{"compound": "Sc3ZnAl2", "space_group": "P4/mmm", "method": "PBEsol", "elastic constant C33 [GPa]": 99.61, "elastic constant C44 [GPa]": 89.72, "isotropic Poisson ratio (VRH)": 0.253, "v_L (polycrystal) [km/s]": 6.236, "polycrystalline transverse sound velocity [km/s]": 3.584, "Debye temperature from elastic constants [K]": 448.0}
{"compound": "MgCdZn3Te5", "system": "(010) slab, film thickness ~9 Å, plane indexed on the ordered lattice", "method": "LDA", "calculated energy gap [eV]": 2.00}
{"compound": "InGaAl3P5", "space_group": "R3m", "system": "(11-20) surface, 7.8 Å film", "method": "LDA", "remark": "doubtful: it includes the strain energy of another functional's geometry", "surface energy [J/m²]": 1.00}
{"compound": "ZnAl4O7", "space_group": "C2/c", "system": "neutral O vacancy (site 1 of 4), 48-atom cell, from the pure elements", "method": "r2SCAN+rVV10", "remark": "doubtful: it includes the strain energy of another functional's geometry", "defect formation energy [eV]": 6.93}
{"compound": "Sr2Pd4Sn3As", "space_group": "P-4m2", "system": "Ni-on-Pd substitution (Ni_{Pd}) (site 3 of 3), on 1 of 16 sublattice sites", "method": "HSE06", "remark": "doubtful: it includes the strain energy of another functional's geometry", "substitution energy E_sub [eV]": 0.82}
{"compound": "β-Mn-type Mo3Al2C", "system": "Nb-on-Mo substitution (Nb_{Mo}), on 1 of 12 sublattice sites", "method": "PET-OMat-S (machine-learned potential)", "substitution energy E_sub [eV]": -0.50}
{"compound": "Hf4Se5Te3", "space_group": "Pm", "system": "sheet, 2 layers", "method": "r2SCAN+D3(BJ)", "cleavage energy E_cl [J/m²]": 0.34}
{"compound": "Rb14BaAu5Br10", "space_group": "I4/m", "method": "AM05", "calculated max. energy gap near E_F [eV]": 2.791, "calculated E_LUMO − E_HOMO [eV]": 0.000}